DFT results

The (11-20) surface of hexagonal-diamond Ge (space group P63/mmc) (8.0 Å film, hydrogen-capped) was studied in LDA (remark: doubtful: it includes the strain energy of another functional's geometry), where its surface energy relative to the bulk and H2 molecules equals 0.188 J/m².
Within rev-vdW-DF2, a SiGe(001) slab (space group Pnma, No. 62) (H-passivated thin film, t = 3.4 Å) (remark: doubtful: it includes the strain energy of another functional's geometry) is found to have a surface energy relative to the bulk and H2 molecules of 0.306 J/m².
Within PBE+D4, a 4H-SiC(10-10) slab (H-passivated thin film, t = 10.7 Å) (remark: doubtful: it includes the strain energy of another functional's geometry) is found to have a surface energy relative to the bulk and H2 molecules of 0.233 J/m².
The (001) surface of SnSiGe2 (space group C2/m) (7.1 Å film, hydrogen-capped) was studied in PBE, where its surface energy relative to the bulk and H2 molecules equals 0.489 J/m².
The (001) surface of diamond cubic Si (space group Fd-3m) (8.2 Å film, hydrogen-capped) was studied in PBE (remark: doubtful: it includes the strain energy of another functional's geometry), where its surface energy relative to the bulk and H2 molecules equals 0.498 J/m².
The (0001) facet of 4H diamond (C) (H-passivated thin film, t = 4.1 Å) was studied in r²SCAN, where its surface energy relative to the bulk and H2 molecules equals -1.001 J/m².
The (11-20) surface of SnSi3 (space group P3m1) (8.0 Å film, hydrogen-capped) was studied in PBE (remark: doubtful: it includes the strain energy of another functional's geometry), where its surface energy relative to the bulk and H2 molecules equals 0.021 J/m².
a GeSi3(100) slab (space group P2/m, No. 10) (H-passivated thin film, t = 6.4 Å) was studied in PET-OMAD-S (machine-learned potential), where its surface energy relative to the bulk and H2 molecules equals 0.181 J/m².
Within PBE, a zinc-blende SnGe(110) slab (H-passivated thin film, t = 4.4 Å) is found to have a surface energy relative to the bulk and H2 molecules of 0.367 J/m².
a Sn2SiGe3(11-20) slab (space group P3m1, No. 156) (H-passivated thin film, t = 8.4 Å) was studied in PBEsol, where its surface energy relative to the bulk and H2 molecules equals 0.299 J/m².
a SiGe3(11-20) slab (space group R3m, No. 160) (H-passivated thin film, t = 8.0 Å) was studied in PET-MAD-S 1.6 (machine-learned potential), where its surface energy relative to the bulk and H2 molecules equals 0.376 J/m².